Computed values

Re adatom on Ir(100) by r2SCAN+rVV10 => adatom–Ir bond length (shortest) at the most stable site 2.44 Å, Δz from the clean surface's topmost atom, at the most stable binding site 1.54 Å, Bader charge q in the most favorable site 0.51 e, adatom local spin magnetic moment, magnitude, by Hirshfeld analysis at the energetically most favourable site 0.92 μ_B